- the reaction Rh(MeCp)(chd)* → Rh(cyclo[CH2CHCHCHCHCH])(MeCp)* + H* on Rh(111) precovered with 7.6 CO per nm², 1.57 nm² cell, chd: 1,3-cyclohexadiene: rev-vdW-DF2 (remark: this method missed its lab check on clean surfaces' barriers; the barrier may be too high, as the path starts above the reactants' lowest state) activation barrier relative to the adsorbed reactant 0.81 eV, transition-state energy relative to that on the clean surface, both referenced to the gas phase -0.65 eV
- the reaction N2O* → N2* + O* on Ru(0001) precovered with 2.9 CH2CHCH2 per nm², 1.02 nm² cell: r2SCAN+rVV10//rev-vdW-DF2 (remark: the same calculation in rev-vdW-DF2 missed its lab check on clean surfaces' barriers) activation barrier relative to the adsorbed reactant 0.19 eV, reverse activation energy relative to the separately adsorbed products 2.83 eV, energy of the activated complex relative to the reactant in the gas phase -1.61 eV
- decomposition of adsorbed CHCHCH to adsorbed C2H2 and adsorbed CH on the Ir(100) surface: RPBE//rev-vdW-DF2 activation barrier relative to the adsorbed reactant 0.99 eV
- reaction MoCp(CO)2(NO)* → MoCp(CO)(NO)* + CO* on Mo(321) precovered with 10.8 H per nm², 1.67 nm² cell: r2SCAN+rVV10//rev-vdW-DF2 (remark: the same calculation in rev-vdW-DF2 missed its lab check on clean surfaces' barriers; an adsorbed state may be short-lived) activation barrier relative to the adsorbed reactant 0.33 eV